Calculated properties

We ran PBE on cubic Ga4As3P [P-43m] (fixed Al4As3P cell) and found that its mean electron effective mass is 0.03 electron masses. When GaP0.25As0.75 (alloy, F-43m) is measured, the electron mass is 0.15 m_e (5.7e+18 carriers per cm³, 300 K, n-type, reflectivity and Faraday rotation). We ran vdW-DF-cx on tetragonal PbHfSr2O6 [P4/mmm] and found that its mean electron effective mass is 0.21 electron masses. We ran PBE on cubic SiSn [F-43m] (+2% uniaxial strain parallel to [111]) (remark: doubtful: the gap is so narrow that the bands may be inverted) and found that its mean electron effective mass is 0.02 electron masses. When monoclinic WSnO5 [Pm] (+0.8% biaxial strain parallel to (001)) is calculated with PBEsol (remark: doubtful), the mean electron effective mass is 0.57 electron masses. We ran rev-vdW-DF2 on monoclinic Pb2OF2 [C2/m] and found that its mean electron effective mass is 0.51 electron masses. We ran PBE on tetragonal SnZrPb2O6 [P4/mmm] and found that its mean electron effective mass is 0.29 electron masses. When rhombohedral MoSnLiNaO6 [R3] is calculated with PBEsol, the mean electron effective mass is 0.88 electron masses. We ran rev-vdW-DF2 on Pb2SnO3 [P21/m] (-2.4% uniaxial strain along [100]) and found that its mean electron effective mass is 0.30 electron masses. We ran PBEsol on trigonal Al2InP3 [P3m1] ((0001) plane strained biaxially by -3.6%, remaining dimensions unchanged) and found that its mean electron effective mass is 0.32 electron masses. We ran PBEsol on rhombohedral ZnCd4S3Se2 [R3m] ((0001) plane strained biaxially by +2.4%, remaining dimensions unchanged) and found that its mean electron effective mass is 0.08 electron masses. When a 2D sheet of ZrHfN2Br2 (+6% in-plane uniaxial strain perpendicular to the shortest lattice vector) is calculated with r2SCAN, the mean electron effective mass is 0.57 electron masses. We ran GLLB-SC on monoclinic Ti3HfO8 [C2/m] (remark: doubtful) and found that its mean electron effective mass is 1.28 electron masses.